Simulation summary

Within r2SCAN+U shifted to the HSE06 gap, AgCo(SeO<sub>3</sub>)<sub>2</sub> (#33) is found to have an onset of direct absorption at 1 per μm of 3.22 eV, a calculated onset above band gap of 0.35 eV, an onset of direct absorption at 10 per μm of 3.88 eV, a direct absorption at 589 nm of 0.00 per μm and an efficiency of an ideal solar cell 0.5 μm thick by direct absorption of 2.5 %.
Within r2SCAN shifted to the HSE06 gap with spin–orbit coupling, Rb2KTlI4 (P2/m) is found to have an onset of direct absorption at 1 per μm of 3.86 eV, a calculated onset above band gap of 0.02 eV, an onset of direct absorption at 10 per μm of 4.10 eV, a direct absorption at 589 nm of 0.00 per μm and an efficiency of an ideal solar cell 0.5 μm thick by direct absorption of 0.1 %.
NaMgNiIO<sub>6</sub> (#149) was studied in r2SCAN shifted to the HSE06 gap, where its onset of direct absorption at 1 per μm equals 4.63 eV, its calculated onset above band gap equals 0.83 eV, its onset of direct absorption at 10 per μm equals 5.72 eV, its direct absorption at 589 nm equals 0.00 per μm and its efficiency of an ideal solar cell 0.5 μm thick by direct absorption equals 0.0 %.
TlAl<sub>3</sub>S<sub>5</sub> (#12) was studied in r2SCAN shifted to the HSE06 gap, where its onset of direct absorption at 1 per μm equals 3.38 eV, its calculated onset above band gap equals 0.70 eV, its onset of direct absorption at 10 per μm equals 3.73 eV, its direct absorption at 589 nm equals 0.00 per μm and its efficiency of an ideal solar cell 0.5 μm thick by direct absorption equals 1.6 %.
Ba<sub>4</sub>CuRe<sub>2</sub>O<sub>12</sub> (#12) was studied in r2SCAN shifted to the HSE06 gap, where its onset of direct absorption at 1 per μm equals 3.66 eV, its calculated onset above band gap equals 0.46 eV, its onset of direct absorption at 10 per μm equals 4.17 eV, its direct absorption at 589 nm equals 0.00 per μm and its efficiency of an ideal solar cell 0.5 μm thick by direct absorption equals 0.9 %.
CsS<sub>2</sub>IO<sub>8</sub> (#12) was studied in r2SCAN shifted to the HSE06 gap, where its onset of direct absorption at 1 per μm equals 4.43 eV, its calculated onset above band gap equals 0.35 eV, its onset of direct absorption at 10 per μm equals 4.58 eV, its direct absorption at 589 nm equals 0.00 per μm and its efficiency of an ideal solar cell 0.5 μm thick by direct absorption equals 0.0 %.
Within r2SCAN shifted to the HSE06 gap, CdGe<sub>2</sub>O<sub>5</sub> (#2) is found to have an onset of direct absorption at 1 per μm of 4.08 eV, a calculated onset above band gap of 0.47 eV, an onset of direct absorption at 10 per μm of 5.29 eV, a direct absorption at 589 nm of 0.00 per μm and an efficiency of an ideal solar cell 0.5 μm thick by direct absorption of 0.0 %.
Within r2SCAN shifted to the HSE06 gap with spin–orbit coupling, Li<sub>2</sub>TlBr<sub>3</sub> (#115) is found to have an onset of direct absorption at 1 per μm of 4.28 eV, a calculated onset above band gap of 0.55 eV, an onset of direct absorption at 10 per μm of 4.53 eV, a direct absorption at 589 nm of 0.00 per μm and an efficiency of an ideal solar cell 0.5 μm thick by direct absorption of 0.0 %.